| Compound | Symmetry | System | Functional | Remark | Result |
|---|---|---|---|---|---|
| amorphous HfO2 with 6.7 OH groups/nm² | - | surface O atom (bonded to H and Hf, and to Hf of the adsorbate; accepting an H bond from O; 1.7 Å below the adsorbate-free surface's top heavy atom) beside the adsorbed product of the step O-H* + Hf(NMe2)4 → O-Hf(NMe2)3* + HNMe2, θ = 0.84 nm⁻² | r²SCAN on r²SCAN+rVV10 geometries | one small patch, and a learned potential made the glass; the product may have lower forms | ground-state Bader charge of O -1.32 e; Bader charge on core-ionised O, counting the hole's positive charge -0.83 e |
| hydroxylated m-ZrO2(-111) slab with 4.5 bridge-bonded OH per nm² of surface | - | surface O atom (bonded to 3 Zr, and to Zr of the adsorbate; 1.0 Å below the adsorbate-free surface's top heavy atom) beside the adsorbed product of the step O-Zr(NEtMe)3* + H2O → O-Zr(NEtMe)2(OH)* + HNEtMe (earlier: Zr(NEtMe)4 binds at O-H and loses NEtMe as HNEtMe), θ = 0.75 nm⁻² | r²SCAN on r²SCAN+rVV10 geometries | the product may have lower forms | ground-state Bader charge of O -1.36 e; Bader charge on core-ionised O, counting the hole's positive charge -0.84 e |
| α-quartz SiO2 | P3221 | sulfur-phosphorus pair (S_O–P_Si), in the q = +1 charge state | r2SCAN | - | ⟨q_Bader⟩ over 2 O atoms at 2.1 Å from the defect centre -1.57 e; Q_O (Bader, single atom at r = 2.2 Å from the defect centre) -1.57 e; Q_Si (Bader, single atom at r = 2.7 Å from the defect centre) 3.13 e; Q_Si (Bader, single atom at r = 3.1 Å from the defect centre) 3.23 e; Q_O (Bader, single atom at r = 3.1 Å from the defect centre) -1.61 e; Q_O (Bader, single atom at r = 3.3 Å from the defect centre) -1.61 e |
| bixbyite In2O3 | - | vacancy-zinc pair (Vac_O–Zn_In), charge +1, on the In site with 6 O at 2.13 to 2.23 Å, atom: O with 1 Zn at 2.08 Å and 3 In at 2.12 to 2.28 Å, 2.1 Å from the defect | r2SCAN | - | ground-state Bader charge of O -1.27 e; change in O Bader charge relative to the perfect crystal 0.02 e |